MACE-MPA-0 (machine-learned potential) gives hexagonal close-packed Ti (+1% uniaxial deformation along [11-20], cell otherwise fixed) a frequency of the lowest Γ-point optical mode (negative values denote imaginary frequencies) of 108.7 1/cm. PET-OMat-S (machine-learned potential) predicts that NbTi2W6Ta3 [Immm, No. 71] (remark: without LO-TO splitting) has a top zone-centre optical mode of 260 1/cm. r²SCAN gives AuLuSSe [R-3m, No. 166] a ρ_calc of 8.898 g/cm^3, an average nearest-neighbor distance of 2.649 Å, an a of 4.325 Å, a unit-cell edge length c of 33.38 Å and an average distance from the Au site to its 7 nearest neighbors of 2.812 Å. vdW-DF2 gives InSe [C2/m, No. 12] (ε_[001] = -3%, uniaxial) a cell volume per atom of 32 Å³/atom. PET-OMat-S+D3(BJ) (machine-learned potential) gives ordered In0.2Al0.8N [R-3m, No. 166] (under biaxial strain of +1.6% in the (0001) plane) an energy relative to the unstrained structure of 9.146 meV/atom and a mean in-plane stress (negative in compression) of 9.590 GPa. r²SCAN-L gives Al6CoLa [P4/mmm, No. 123] a cell volume per atom of 18 Å³/atom. GGA-PBEsol predicts that TlBiF6 [R-3, No. 148] has a ρ_calc of 5.653 g/cm^3 and an average nearest-neighbor distance of 2.184 Å. r²SCAN predicts that β-AlNi (ε_[110] = +2%, uniaxial) has a ρ_calc of 6.000 g/cm^3, an average nearest-neighbor distance of 2.473 Å, a shortest Al–neighbor distance in the first coordination shell of 2.473 Å, a maximum first-shell Al–neighbour separation r_max of 2.504 Å and a mean transverse strain ε_trans of -0.460 %. In experiments on unstrained AlNi (Pm-3m), the density is 5.86 g/cm³. r²SCAN+D3(BJ) gives ordered Cd0.25Hg0.75O [Pm, No. 6] (under biaxial strain of +1% in the (010) plane) a cell volume per atom of 15 Å³/atom. HSE predicts that Al2In2P3N [Pmm2, No. 25] has a theoretical smallest valence-to-conduction band gap at the same k-point of 1.265 eV. GGA-PBEsol predicts that Pb2MgS2Se [I4/mmm, No. 139] has a cell volume per atom of 24 Å³/atom. GGA-PBEsol gives Ru2VSi [P4/mmm, No. 123] a heat of formation of -0.5 eV per atom.